Calculated properties

Formula; Space group; Case; Method; Remark; Result
Al6C3N2; R-3m; Nb substituting for Al (next to 1 N), 1 in 24; LDA; doubtful: the moment doesn't fit the electron count, so bands are partly filled on this k-mesh; calculated highest occupied to lowest unoccupied eigenvalue gap 0.000 eV
WSTe; Pmma; ultrathin sheet, N = 3 layers; HSE06+D3; -; "average nearest-neighbor distance ⟨dNN⟩ 2.491 Å; thickness between the outermost atoms 17.38 Å; average spacing between adjacent layers 6.838 Å"